Computed values

* SrCu6Si4 in P-6m2, hexagonal: r²SCAN resistivity times mean free path along worst axis 16.8 ×10⁻¹⁶ Ω m²
* La6MgAg in I4/mmm, tetragonal: r²SCAN resistivity times mean free path along worst axis 76.1 ×10⁻¹⁶ Ω m²
* Ti4Rh3Pd2 in C2/m: r²SCAN resistivity times mean free path along worst axis 30.5 ×10⁻¹⁶ Ω m²
* GdRuGe in Pnma: r²SCAN resistivity times mean free path along worst axis 46.0 ×10⁻¹⁶ Ω m², spin polarisation of current -18 %
* vanadium monoboride (VB) in I41/amd, tetragonal: r²SCAN resistivity times mean free path along worst axis 14.1 ×10⁻¹⁶ Ω m²
* EuPd in Cmcm, orthorhombic: r²SCAN resistivity times mean free path along worst axis 61.8 ×10⁻¹⁶ Ω m²
* Co2NiIrAl4 in R-3m, rhombohedral: r²SCAN resistivity times mean free path along worst axis 23.7 ×10⁻¹⁶ Ω m²
* CaIr2Zn3 in P6/mmm, hexagonal: r²SCAN resistivity times mean free path along worst axis 34.1 ×10⁻¹⁶ Ω m²
* CaPd4ZnGa2 in R-3m, rhombohedral: r²SCAN resistivity times mean free path along worst axis 19.4 ×10⁻¹⁶ Ω m²
* VMo5Rh6 in Immm, orthorhombic: r²SCAN resistivity times mean free path along worst axis 8.03 ×10⁻¹⁶ Ω m²
* Cu2V3W(PO4)6 in P1, triclinic: r²SCAN+U resistivity times mean free path along worst axis 394 ×10⁻¹⁶ Ω m², spin polarisation of current 100 %
* BaCaZn10 in Pmmm, orthorhombic: r²SCAN resistivity times mean free path along worst axis 21.8 ×10⁻¹⁶ Ω m²